- AcCuZnP2 in P3m1: HSE06 hybrid DFT calculated E$_{g}$ (direct) 1.28 eV, calculated SOC-corrected band gap 0.59 eV, calculated direct gap E$_{g}$,dir with spin-orbit coupling included 1.26 eV